compound & space group & system & functional & remark & result \\
\hline
Ca₂CuPd₂ & Fdd2 & - & DFT (PBEsol) & - & computed bandgap 0.00 eV \\
ordered SnSe₁.₅Te₀.₅ & Pm & two-dimensional structure, 1L & optB88-vdW & doubtful: it includes the strain energy of another functional's geometry & formation energy per atom -0.15 eV per atom \\
MgAuBiTe3 & P21/m & (100) surface, 8.4 Å film & TM & - & conduction band minimum below the vacuum level 3.83 eV \\
Ir₅TaW₄ & P4/mmm & Va_Ta⁰ defect, 40-atom simulation cell & DFT (r2SCAN) & - & density of electronic states g(E) within roughly 0.4 eV on either side of the Fermi level 0.543 states/eV per atom \\
Ba2SnBi2 & Immm & (001) surface, 5.1 Å film & mBEEF & doubtful: it includes the strain energy of another functional's geometry & surface formation energy 0.65 J m-2 \\
BaCu₂Ni & R3m & Va_Cu⁰ defect (site 2 of 2), supercell size: 32 atoms, reference: pure elements & MACE-MPA-0 (machine-learned potential) & - & ΔEf 0.90 eV \\
Au6AgSn & P-6m2 & neutral Ag interstitial, 24-atom cell & DFT (r2SCAN) & - & density of electronic states g(E) within roughly 0.4 eV on either side of the Fermi level 0.255 states/eV per atom \\
ScZr₈ & I4/mmm & - & DFT (r2SCAN) & - & lattice parameter a 9.684 angstrom; c-axis length 4.489 angstrom; mass per unit volume 6.111 g/cm3; mean nearest-neighbor separation 3.194 angstrom; minimum atomic pair distance r_min 3.191 angstrom \\
CoV & Pm3̄m & Mn_Co defect, substituted fraction x = 1/16 & DFT (r2SCAN) & doubtful & lattice parameter a 2.886 angstrom; mean distance between the dopant and its 8 nearest neighbours 2.486 angstrom; relative change in volume per atom -0.264 % \\
Mn₃Nb₂Ti & P4/mmm & - & DFT (LDA) & doubtful & magnetization M 0.00 Bohr magnetons per atom \\
Ag8Al & I4/mmm & (100) surface, 12.8 Å film & DFT (r2SCAN) & - & surface formation energy 1.06 J m-2 \\
CoF₂O₆S₂ & P3̄ & two-dimensional structure, N = 2 layers & hybrid DFT (HSE06) & - & maximum local spin moment 2.767 μ_B \\
(001)-oriented Cu₄P₂Y surface & P4₂/mnm & 7.5 Å thick & r2SCAN+SOC & - & E_vac − EF 3.83 eV \\
(100)-oriented Pd₃W surface & Pmmn & 4.5 Å thick & DFT (r2SCAN) & - & surface formation energy 1.89 J m-2 \\
CNTa₂ & P3m1 & - & DFT (r2SCAN) & - & lattice parameter a 3.256 angstrom; c-axis length 5.892 angstrom; mass per unit volume 11.90 g/cm3; mean nearest-neighbor separation 2.040 angstrom; minimum atomic pair distance r_min 2.038 angstrom \\
ordered Sn₀.₄Ge₀.₆Se₀.₂Te₀.₈ & R3m & - & rev-vdW-DF2 & - & hole conductivity effective mass (directional harmonic mean) 0.379 m_e \\
Cu₂HgS₂Se₂Si & C2 & - & HISS & - & computed widest band gap in the vicinity of the Fermi level 1.819 eV; computed occupied-unoccupied gap 1.819 eV \\
CoPtSi & F4̄3m & Va_Co⁰ defect, supercell size: 24 atoms, reference: pure elements & DFT (PBEsol) & - & ΔEf 1.08 eV \\
ordered Cd₀.₂Hg₀.₈Se₀.₈Te₀.₂ & I4̄m2 & - & PET-OMat-S (machine-learned potential) & - & isotropic shear modulus μ (Hill approximation) 14.34 GPa; Young's modulus (Voigt–Reuss–Hill average) 38.38 GPa; stiffness matrix element C11 64.53 GPa; stiffness matrix element C12 20.68 GPa; stiffness matrix element C13 34.10 GPa; stiffness matrix element C33 49.28 GPa \\
P₃Rh & Im3̄ & Arᵢ⁰ defect, 32-site supercell, μ_Rh at the Rh-rich limit & DFT (PBEsol) & - & ΔEf 1.06 eV \\
(112̄0)-oriented Ni₃Sn₂Zr₂ surface & R3m & 4.3 Å thick & hybrid DFT (HSE06) & - & computed bandgap 0.00 eV \\
Pt₂Sn₃ & P6₃/mmc & Al_Sn defect (10-fold site), 4.17% Al-doped & hybrid DFT (HSE06) & - & density of electronic states g(E) within roughly 0.4 eV on either side of the Fermi level 0.258 states/eV per atom \\
SiTaZr & - & (001) surface slab, slab thickness of about 7 Å, indexed in the ordered cell, Zr atoms nearest the surface replaced with Ti & DFT (r2SCAN) & - & density of electronic states g(E) within roughly 0.2 eV on either side of the Fermi level 0.722 states/eV per atom \\
AsBiLa₄Se₂ & P2/m & Va_Se⁰ defect (site 1 of 2), supercell size: 32 atoms, reference: pure elements & hybrid DFT (HSE06) & doubtful: it includes the strain energy of another functional's geometry & ΔEf 4.74 eV \\